First-principles data

baddeleyite (zirconia), V_O-V_O associate
functional: r²SCAN
lowest energy found relative to the nearest-neighbour configuration for defects 3.97 Å apart in charge state +4: -0.36 eV
lowest energy found relative to the nearest-neighbour configuration for defects 4.03 Å apart in charge state +4: -0.50 eV
lowest energy found relative to the nearest-neighbour configuration for defects 4.81 Å apart in charge state +4: -0.21 eV
lowest energy found relative to the nearest-neighbour configuration for defects 5.03 Å apart in charge state +4: 0.05 eV

4H-silicon carbide, B_C-Be_Si associate
functional: r²SCAN
remark: B_C–Be_Si can rearrange into a lower defect
lowest energy found relative to the nearest-neighbour configuration for defects 3.61 Å apart in charge state -3: -0.92 eV